With r2SCAN, we obtain for Ti₆PdC₄ in Cmcm a plasma frequency of 2.87 eV, a rms Fermi velocity of 3.28 ×10⁵ m/s, a resistivity times mean free path of 21.1 ×10⁻¹⁶ Ω m², a lowest plasma frequency of 1.65 eV, a highest plasma frequency of 3.95 eV and a resistivity times mean free path along best axis of 11.5 ×10⁻¹⁶ Ω m². With r2SCAN+U, we obtain for MgInNpBr6 in P-31c a magnetisation of 0.14 T. With r2SCAN, we obtain for La₃Ir₂Pt₂Ge₄ in Immm a formation energy of -1.07 eV per atom. With r2SCAN, we obtain for Pd6Pt2Al in C2/m a plasma frequency of 5.03 eV, a rms Fermi velocity of 3.43 ×10⁵ m/s, a resistivity times mean free path of 7.92 ×10⁻¹⁶ Ω m², a lowest plasma frequency of 3.76 eV, a highest plasma frequency of 5.87 eV and a resistivity times mean free path along best axis of 5.81 ×10⁻¹⁶ Ω m². Calculations on SrFe4Sb12 in Im-3 with r2SCAN yield a states at the Fermi level per eV per atom of its element (Sr 4d) of 0.19, a states at the Fermi level per eV per atom of its element (Fe 3d) of 0.64, a states at the Fermi level per eV per atom of its element (Sb 5s) of 0.017 and a states at the Fermi level per eV per atom of its element (Sb 5p) of 0.12. With r2SCAN, we obtain for Zn₈In in I4/mmm a states at the Fermi level of 0.28 per eV per atom. Calculations on LaRuSn₃ in I4mm with r2SCAN yield a states at Fermi level with spin-orbit coupling of 0.40 per eV per atom. Calculations on C₆H₁₈Cl₄P₂Si in P2₁/c with r2SCAN+rVV10 yield a computed least direct gap of 4.73 eV. With r2SCAN+rVV10, we obtain for CuAuSe₂ in C2/m an absorption of a small sphere in water (400 to 700 nm) of 26 μm²/μm³ and an absorption of a small sphere in water (700 to 1350 nm) of 3.4 μm²/μm³. With r2SCAN+U, we obtain for FeMoF₅ in C2/c a log moment slope with log volume of 0.04 and a hydrostatic bulk modulus of 56.8 GPa. Calculations on orthorhombic zinc(II) chloride with r2SCAN+SOC yield a valence split off energy of 0.095 eV, a valence spin splitting of 0.00 meV and a conduction spin splitting of 0.00 meV. Calculations on CoNiSn₆ in C2/m with r2SCAN yield a mean Bader charge (Co) of -0.39 e, a mean Bader charge (Ni) of -0.43 e and a mean Bader charge (Sn) of 0.14 e. Calculations on Sr3Al3N5 in P-1 with r2SCAN yield a mean Bader charge (Sr) of 1.46 e, a mean Bader charge (Al) of 2.45 e and a mean Bader charge (N) of -2.34 e. With r2SCAN+rVV10, we obtain for Na₃Ce₂VSe₆ in C2/m a mean Bader charge (Na) of 0.86 e, a mean Bader charge (Ce) of 1.83 e, a mean Bader charge (V) of 1.30 e and a mean Bader charge (Se) of -1.26 e. Calculations on Hg₄InBr in P1̄ with r2SCAN yield an interband ε2 (0.5 eV) of 9.0, an interband ε2 (0.75 eV) of 12, an interband ε2 (1 eV) of 16, an interband ε2 (1.25 eV) of 16, an interband ε2 (1.5 eV) of 19 and an interband ε2 (2 eV) of 22. With r2SCAN, we obtain for MnCoNiZn in F4̄3m a colour CIELAB (L*) of 80, a colour CIELAB (a*) of -4, a colour CIELAB (b*) of 12 and a colour CIELAB (C*) of 13. With r2SCAN+rVV10, we obtain for C₁₉H₁₁Cl₂MnN₃ in P1̄ an energy above hull of 183 meV/atom, a cohesive energy of 5.47 eV/atom and a density of 1.72 g/cm³. With r2SCAN shifted to the HSE06 gap, we obtain for Ba₅PuN₄H₂ in Amm2 a refractive index at long wavelengths of 2.43, an electronic permittivity of 5.88, a refractive index at 589 nm of 2.77, a birefringence at long wavelengths of 0.088, a birefringence at 589 nm of 0.235 and an onset of direct absorption at 1 per μm of 2.18 eV. With r2SCAN, we obtain for PrErS₃ in P2₁/m a mean Bader basin volume (Pr) of 19.3 Å³, a mean Bader basin volume (Er) of 14.8 Å³ and a mean Bader basin volume (S) of 27.3 Å³. Calculations on HfPdAgIn in F4̄3m with r2SCAN yield a states at the Fermi level of 0.36 per eV per atom. With r2SCAN+rVV10, we obtain for Pb3Te2Cl2 in C2/m a computed least direct gap of 1.35 eV and a computed band gap with spin-orbit coupling of 0.67 eV. Calculations on Ba₃ScHf₂O₉ in P3̄m1 with r2SCAN yield a net magnetic moment of 0.07 μB per atom. Calculations on CsBiSeS in R3m with r2SCAN shifted to the HSE06 gap+SOC yield a refractive index at long wavelengths of 2.96, an electronic permittivity of 8.78, a refractive index at 589 nm of 3.73, a birefringence at long wavelengths of 0.301, a birefringence at 589 nm of 0.738 and an onset of direct absorption at 1 per μm of 1.74 eV. Calculations on Sb₂SiTe₄ in R3̄m with r2SCAN+rVV10 yield a bulk over shear modulus of 1.35, a longitudinal sound speed of 3.31 km/s, a transverse sound speed of 2.02 km/s, a mean sound speed of 2.24 km/s, a Debye temperature of 213 K and a minimum lattice thermal conductivity of 0.42 W/(m K).